NaFeSe2 in Pna21 by r2SCAN → density 3.72 g/cm3, decomposition energy ΔE_d (compound minus competing phases) 23 meV per atom, E_coh 3.47 eV atom⁻¹
Y2Ni8Zn9 in R-3m by r2SCAN → density 7.90 g/cm3, decomposition energy ΔE_d (compound minus competing phases) 80 meV per atom, E_coh 3.35 eV atom⁻¹, electronic DOS g(E_F) 0.59 per eV per atom
PtSnBr6 in R-3 by vdW-DF-cx → density 5.74 g/cm3, decomposition energy ΔE_d (compound minus competing phases) 55 meV per atom
CoO2 in P-62c by r²SCAN+U → density 3.29 g/cm3, decomposition energy ΔE_d (compound minus competing phases) 414 meV per atom